Simulation summary

## BN (space group F-43m), vacancy of B next to a vacancy of N, charge +1, spin 1/2, about Cs symmetry, nucleus: B with 4 N at 1.50 to 1.60 Å, 3.04 Å from the atom with the most spin, mean of 2 alike
HSE06 results
remark: in a test radical the isotropic part was over 25% off the all-electron value
¹¹B isotropic HFCC: -3.44 MHz
b(¹¹B) (A∥ = a + 2b): 0.66 MHz